Compound & Symmetry & System & Theory & Refractive index at 248 nm, if that lies below the direct gap, on HSE06's bands & Birefringence at 248 nm, if that lies below the direct gap, on HSE06's bands \\
\hline
GaSiO$_3$ & P$\bar{3}$1m & wavelength: 248 & HSE06 with independent particles, at 248 nm & 1.93 & 0.096 \\